Computed values

HSE06 on r2SCAN geometries predicts that an O atom (bonded to 1 In and 2 Ga; 3.26 Å from the defect) at an O vacancy with one H 2.9 Å away (charge -1; as H on metal; the missing O was bonded to 1 Ga and 3 Zn; the metals nearest to the vacant site are Zn at 1.7 Å, Ga at 1.7 Å, Zn at 1.7 Å, Zn at 2.6 Å and Zn at 2.9 Å) in amorphous multicomponent oxide with In, Ga and Zn cations in a mole ratio of 1:3:6 (remark: such values missed their lab check; a learned potential made the glass; metals trap two of the electrons, and in HSE06 such forms are almost never as stable as charge +1) has a ¹⁷O C_Q of 5.18 MHz. r2SCAN+rVV10 predicts that the reaction PH3(g) → PH2* + H* (dissociative adsorption; PH2 goes to the In atom and H to the As atom) at two bonded surface atoms (bare In and bare As) on bare GaAs(110) surface (cell cross-section 1.35 nm² parallel to the surface) (remark: this method missed its lab check on barriers) has an E$_{TS}$ relative to separated reactants of 0.72 eV and a reverse barrier of 1.20 eV. r2SCAN+rVV10 gives the reaction O-Ni(C5H5)* + H2S → O-Ni(SH)* + CpH (co-reactant's ligand exchange; following O-H* + NiCp2 → O-Ni(C5H5)* + CpH; the grafted Ni is bonded to one O of the surface) on α-cristobalite SiO2(101) with 4.9 single silanols per nm² (1.63 nm² cell) a transition-state interatomic distance of the H–C bond made in the reaction of 1.66 Å, a transition-state interatomic distance of the Ni–S bond made in the reaction of 2.18 Å, a transition-state interatomic distance of the S–H bond broken in the reaction of 2.70 Å, a TS bond length r(Ni–C), shortest of 5 bonds broken in the reaction of 2.03 Å, a length of the longest of 5 scissile Ni–C bonds in the TS geometry of 2.20 Å and a lower bound on ν‡ (imaginary mode, absolute value) of 678 cm^-1. LC-ωPBE-D3(BJ)/SMD//B3LYP-D4 gives the combined attack of HF and H$_3$O⁺ in water that cleaves the Mo–N bond of the oxidized molybdenum nitride surface model MoO$_2$(OH)-NHMoO$_2$OH (3 more waters included explicitly, 1 mol dm⁻³ etchant with its components already associated, metal first takes up the new ligand) (remark: this method missed its lab check; the change with temperature is unreliable; the metal has fewer neighbors than in many solids, so may react far more easily than its film; the metal may hold too few waters; ωB97M-V's barriers on metals are below measured ones; forms with a further bridge, which can be much lower, were left out) a lg(k/s⁻¹) per bond from Eyring theory at 80 °C and c(preassociated etchant) = 1 mol/L of 7.1. LC-ωPBE-D3(BJ)/SMD//B3LYP-D4 gives the HF-promoted hydrolytic cleavage of the B–F bond in the [BF$_3$-F]⁻ anion in water (3 extra explicit H2O, [etchant] = 1 M, direct route, no adduct) (remark: this method missed its lab check; the change with temperature is unreliable) a log10(k$_{Eyring}$/s⁻¹) per bond at 80 °C with 1 mol/L etchant of -10.8. DFT-PBEsol predicts that carbon atoms inserted at random interstitial positions in CoSi (cobalt monosilicide) [P2$_1$3] (12.0 per 100 host sites, ferromagnetic initial configuration) (remark: the interstitials may not be on their most stable site; the lattice partly rebuilt itself on relaxing; a cell changed shape, which a film might not allow; not fully relaxed) has a Fermi-level DOS per atom of 0.42 states/(eV atom). r2SCAN+rVV10 gives Bi_6 cluster supported on a WS$_2$ monolayer (without surface reaction) (remark: this method missed its lab check; the program warned about an electronic state) a ΔE(upright or heaped − flat-lying) of -2.09 eV. PBEsol ΔSCF on r2SCAN+rVV10 geometries predicts that a surface Hf atom (bonded to 4 O and 2 F, and to F of the adsorbate; 1.0 Å below the adsorbate-free surface's top heavy atom) beside reacted MoF6 (split into F5Mo (on Hf and O) and F (on Hf)) on monoclinic HfO$_2$(001) after fluorination, with 7.6 F atoms/nm² in bridge sites (surface coverage 0.95 nm⁻²) (remark: its lab check passed, but had no case like this; one of several forms of this termination; the surface is metastable, as it has a lower form; other products may be lower; less sure for a transition metal in a compound) has a Hf 4f7/2 BE shift from the substrate signal of 0.17 eV. PBEsol ΔSCF on HSE06 geometries gives an O atom (bonded to 3 Al at 1.74 to 1.99 Å; 2.0 Å from the defect's centre; 4.1 Å into the amorphous Al2O3 from the interface) at an O vacancy (charge +2; 2.6 Å into the amorphous Al2O3 from the interface) in a stack of a-Al$_2$O$_3$ on ($\bar{2}$01)-oriented β-Ga$_2$O$_3$ (remark: atoms' shifts narrowly missed their lab check; one small model of the interface; the glass has partly ordered; includes a wider rearrangement of the stack; includes this model's interface dipole) an O 1s core-level shift (CLS) relative to the mean line inside the defect-free β-Ga$_2$O$_3$ of 0.77 eV, an initial-state part of the O 1s shift (relative to the mean line inside the β-Ga2O3 without the defect) of -0.22 eV and a final-state (screening) part of the O 1s shift (relative to the mean line inside the β-Ga2O3 without the defect) of 0.99 eV. r2SCAN + transition-state theory with a kT/h prefactor predicts that a regular silicon–oxygen bond near the interface of SiO$_2$ on Si$_{0.75}$Ge$_{0.25}$(001) strained to silicon (0.6 Å into the Si0.75Ge0.25 from interface 1, total charge 0, reaction: Si-O + HF → Si-F + H-O) (remark: one path at one site in one model; not checked against measurements) has a log10 of the forward rate constant (s⁻¹) from the ZPE-corrected barrier at 125 °C of 0.3, a log10 of the forward rate constant (s⁻¹) from the ZPE-corrected barrier at 400 °C of 5.7, a zero-point-corrected log10 of the reverse reaction rate in s⁻¹ at 125 °C of 9.0 and a zero-point-corrected log10 of the reverse reaction rate in s⁻¹ at 400 °C of 10.8. DFT (r2SCAN) gives a Zn atom (bonded to 4 O; 2.44 Å from the defect) at interstitial H (charge +1; as a hydroxyl; nearest metals Zn at 2.4 Å, Zn at 2.4 Å, Zn at 2.6 Å, Ga at 2.7 Å and Zn at 2.7 Å) in amorphous GaZnO_x (Ga/Zn = 1/1) (remark: not checked against measurements; a learned potential made the glass; includes a lasting rearrangement of the glass; without the cell's charged background, about 0.2 eV higher per unit of positive charge; with the core hole its sign may differ) an initial-state Zn 1s binding energy relative to the average for zinc in the defect-free film of 0.13 eV and a ΔE$_B$(Zn 1s, initial state) with respect to the same site in the defect-free cell of -0.27 eV. PBEsol ΔSCF on r2SCAN+rVV10 geometries gives a Zn atom (bonded to 2 C, and to F and 2 Al of the surface) of intact adsorbed ZnEt2 on partially F-terminated AlN(0001) (three F to every four top Al atoms) (surface coverage 1.00 nm⁻²) (remark: not checked against measurements; the slab has an unscreened polarization field; at best metastable, as a reacted form is lower; a bond of the surface opens) a core-level shift ΔE$_B$ of Zn 2p3/2 referenced to Zn bonded to 2 C in isolated DEZ molecules of 0.91 eV.